{"compound": "6H-Ba4Ta2O9", "space_group": "P63/m, #176", "system": "substitutional Ag impurity at the Ta site, 1 in 4", "method": "BLYP", "remark": "doubtful: it includes the strain energy of another functional's geometry", "substitution energy [eV]": 12.6}